PET-MAD-S 1.6 (machine-learned potential) gives SrY2F8 (C2/m) a bulk modulus K of 90 GPa.
PET-MAD-S 1.6 (machine-learned potential) gives LaSc2RhZn2 (I4mm) (remark: doubtful: the cell and its end members may not have kept one structure) an energy of mixing ΔE_mix (reference states: Sc3RhZn2 and La3RhZn2, both in space group P4/mmm) of 48.55 meV/atom.
DFT-HSE06 gives CrTiWN3 (P3m1) a density of states within about 0.2 eV of the Fermi energy of 0.296 states/eV per atom, a Hill shear modulus of 244.2 GPa, an isotropic Young's modulus in the Voigt–Reuss–Hill (VRH) scheme of 595.2 GPa, an elastic constant C11 of 689.5 GPa, an elastic constant C12 of 189.4 GPa and an elastic constant C13 of 145.8 GPa.
MGGAC predicts that GdGa3O6 (R3) (+2.4% uniaxial strain along [0001]) has a net spin moment of 0.70 μB per atom.
DFT-r2SCAN predicts that Sc4AlGaN2 (P-6m2) has a formation energy of -1.31 eV/atom.
DFT-HSE06 gives WC-type ruthenium monoboride (+1% biaxial strain in the (10-10) plane) a V/N of 10.0 Å^3/atom.
DFT-HSE06 gives Sc3ZnAl3Si2 (P-62m) (remark: doubtful: it includes the strain energy of another functional's geometry) a formation energy of -0.60 eV/atom.
DFT-HSE06 gives KCuS (Cmcm) a V/N of 32.2 Å^3/atom.
rVV10 gives ottemannite tin sesquisulfide (-1.5% biaxial strain in the (001) plane, other dimensions held) a strain energy of 3.079 meV/atom and a mean in-plane stress (negative in compression) of -1.396 GPa.
DFT-PBEsol predicts that YSc2Au3 (P4/mmm) has a resistivity–mean free path product in the basal plane of 9.011 10⁻¹⁶ Ω m², a c-axis resistivity–mean free path product of 19.43 10⁻¹⁶ Ω m², an isotropic Poisson ratio (VRH) of 0.340, a longitudinal sound velocity v_l (polycrystalline) of 3.891 km s⁻¹, a speed of sound (shear waves, polycrystal) of 1.914 km s⁻¹ and a Debye temperature Θ_D from the average sound velocity of 235.8 K.
SevenNet-l3i5+D3(BJ) (machine-learned potential) gives LiNbOsSi (F-43m) a longitudinal sound velocity v_l (polycrystalline) of 6.583 km s⁻¹, a speed of sound (shear waves, polycrystal) of 1.543 km s⁻¹ and a Debye temperature Θ_D from the average sound velocity of 218.5 K.
r2SCAN+D3(BJ)-ATM predicts that KSrRhH6 (F-43m) (+1% biaxial strain in the (110) plane) has a strain energy of 0.570 meV/atom and a mean in-plane stress (negative in compression) of 0.716 GPa.